Computed values

ZnPb3S3Se [R3m] was studied in r²SCAN, where its density equals 7.327 g/cm³, its mean distance to the nearest neighbour equals 2.862 Å, its lattice constant a equals 4.078 Å, its lattice constant c equals 40.69 Å and its mean distance from the Zn site to its 6 nearest neighbours equals 2.681 Å.
In the lab, unstrained Cr (Im-3m) shows a refractive index of 3.2112 (at 589.29 nm). Within r²SCAN, chromium [Im-3m] ((001) plane strained biaxially by -0.5%) is found to have a reflectance at 589 nm of 61.99 %, a refractive index at 589 nm of 5.032 and a refractive index at 193 nm of 0.512.